Compound & Case & Method & Remark & Infrared band strength per cell for out-of-plane polarisation [km/mol] \\
\hline
otherwise H-covered Si(110) & band of the scissor of SiH2 bonded to C and Si (one mode per cell) at the reacting site before the step SiH2CH3* → SiH* + CH4(g) (at two bonded surface atoms (Si-SiH2CH3 and Si-H)), 1.3 nm² cell & r2SCAN+rVV10 & not checked against measurements; this method's intensities are noisy on Si and Ge, and weak ones by twofold or more & 0.0 \\